Relaxed structures from a DFT study of Be on Si's site next to Mg on Si's site in SiC (P63mc); 4H polytype, on the hexagonal site of Si and the hexagonal site of Si

They can include metastable forms, forms that only their symmetry keeps from distorting, and reference structures, such as a clean host or a free molecule. Many lattices were held, and may come from another functional. Learned potentials proposed many of the starting structures, and made any amorphous part.

A supercell with the defect (1 Be, 80 C, 1 Mg and 78 Si atoms, charge -1, net moment 3 μB), relaxed in HSE06:
160
Lattice="-6.1558 10.6622 0 7.6948 -2.6655 -10.0772 -12.3116 -5.3311 0" pbc="T T T"
Si -4.616 -7.972 -10.057
Si -9.205 -0.022 -10.059
Si -7.692 2.667 -10.074
C -6.156 -5.329 -8.189
C -3.078 -5.332 -8.195
C -7.693 -2.666 -8.187
C -4.622 -2.663 -8.197
C -1.54 -2.665 -8.192
C 1.54 -2.666 -8.19
C 4.621 -2.664 -8.192
C -9.222 -0.004 -8.164
C -6.153 0 -8.186
C -3.077 0 -8.191
C 0.001 0.002 -8.192
C 3.08 0 -8.188
C -10.771 2.679 -8.164
C -7.694 2.668 -8.186
C -4.618 2.665 -8.189
C -1.547 2.662 -8.189
C 1.547 2.664 -8.185
C -6.157 5.331 -8.19
C -3.081 5.327 -8.194
C -0.005 5.334 -8.164
Si -6.158 -3.554 -7.559
Si -3.086 -3.557 -7.572
Si -0.003 -3.557 -7.556
Si -4.613 -0.888 -7.558
Si -1.539 -0.887 -7.562
Si 1.538 -0.886 -7.565
Si 4.616 -0.888 -7.559
Si -9.231 1.78 -7.55
Si -6.154 1.779 -7.555
Si -3.077 1.777 -7.558
Si -0.002 1.784 -7.571
Si 3.075 1.777 -7.558
Si -4.619 4.441 -7.555
Si -1.546 4.433 -7.557
Si 1.537 4.437 -7.557
Si -3.073 7.102 -7.573
Si 0 7.109 -7.553
Si -4.616 -6.208 -7.545
Si -7.685 -0.894 -7.548
Si -7.695 4.447 -7.548
C -7.696 -6.221 -5.663
C -9.236 -3.557 -5.659
C -6.166 -3.555 -5.665
C -3.108 -3.566 -5.698
C -10.771 -0.888 -5.659
C -7.694 -0.89 -5.655
C -4.62 -0.889 -5.663
C -1.543 -0.892 -5.67
C 1.539 -0.89 -5.667
C -12.307 1.777 -5.658
C -9.232 1.78 -5.658
C -6.158 1.778 -5.661
C -3.082 1.773 -5.66
C -0.001 1.783 -5.674
C -10.776 4.445 -5.662
C -7.697 4.448 -5.659
C -4.62 4.442 -5.666
C -1.539 4.439 -5.661
C -6.162 7.106 -5.665
C -3.061 7.097 -5.684
Si -1.572 -2.687 -5.057
Si -0.004 -0.002 -5.053
Si -4.61 7.985 -5.076
Si -6.154 -5.331 -5.034
Si -7.698 -2.668 -5.036
Si -4.625 -2.669 -5.041
Si -9.232 0.004 -5.037
Si -6.154 0.004 -5.035
Si -3.077 -0.004 -5.035
Si 3.078 -0.002 -5.039
Si -13.844 2.665 -5.041
Si -10.768 2.674 -5.033
Si -7.693 2.678 -5.032
Si -4.617 2.669 -5.034
Si -1.541 2.661 -5.043
Si 1.538 2.665 -5.04
Si -9.231 5.34 -5.008
Si -6.161 5.334 -4.992
Si -3.081 5.324 -5.044
Si 0.001 5.331 -5.039
C -4.669 -2.666 -3.155
C 0.002 0.131 -3.195
C -13.816 2.663 -3.151
C -1.54 2.672 -3.153
C -9.26 5.337 -3.162
C -3.049 5.319 -3.155
C -7.94 7.844 -3.242
C -4.415 7.879 -3.226
C -9.233 -5.332 -3.147
C -10.766 -2.653 -3.15
C -7.71 -2.665 -3.148
C -12.302 0 -3.149
C -9.229 0.007 -3.148
C -6.162 0.003 -3.147
C -3.086 -0.004 -3.144
C -10.759 2.668 -3.147
C -7.69 2.673 -3.148
C -4.618 2.657 -3.145
C -12.319 5.335 -3.146
C -6.139 5.32 -3.144
Si -10.768 -4.436 -2.519
Si -7.693 -4.441 -2.518
Si -12.309 -1.777 -2.521
Si -9.234 -1.767 -2.52
Si -6.176 -1.774 -2.52
Si -3.119 -1.801 -2.529
Si -13.839 0.888 -2.521
Si -10.765 0.897 -2.521
Si -7.693 0.905 -2.521
Si -4.62 0.889 -2.519
Si -1.55 0.882 -2.514
Si -3.086 3.545 -2.518
Si -15.35 3.556 -2.516
Si -12.288 3.562 -2.522
Si -9.215 3.598 -2.526
Si -6.158 3.588 -2.526
Si -10.75 6.215 -2.529
Be -7.662 6.182 -2.481
Si -4.641 6.163 -2.516
Mg -6.227 8.741 -2.515
C -10.769 -4.44 -0.622
C -12.311 -1.777 -0.625
C -9.233 -1.774 -0.624
C -6.162 -1.775 -0.624
C -13.848 0.889 -0.625
C -10.77 0.891 -0.625
C -7.693 0.892 -0.624
C -4.616 0.888 -0.621
C -1.539 0.891 -0.621
C -15.379 3.555 -0.621
C -12.305 3.556 -0.624
C -9.23 3.557 -0.626
C -6.152 3.556 -0.623
C -3.077 3.552 -0.623
C -13.85 6.22 -0.622
C -10.773 6.22 -0.627
C -7.693 6.213 -0.6
C -4.611 6.213 -0.62
C -9.242 8.883 -0.626
C -6.156 8.883 -0.377
Si -10.771 -2.663 -0.003
Si -7.697 -2.665 0
Si -12.311 0.002 -0.006
Si -9.231 0.004 -0.003
Si -6.158 0.001 -0.004
Si -3.08 -0.008 -0.005
Si -13.84 2.665 0
Si -10.763 2.672 -0.006
Si -7.693 2.674 -0.01
Si -4.624 2.668 -0.004
Si -1.541 2.667 -0.001
Si -12.303 5.334 -0.004
Si -9.208 5.345 -0.024
Si -6.185 5.344 -0.016
Si -3.079 5.329 -0.002
Si -7.731 7.94 -0.003
Si -10.778 7.989 -0.009
